Tl₂O₂ClBr (Pmm2, #25); HSE06+D3; calculated smallest direct gap: 1.936 eV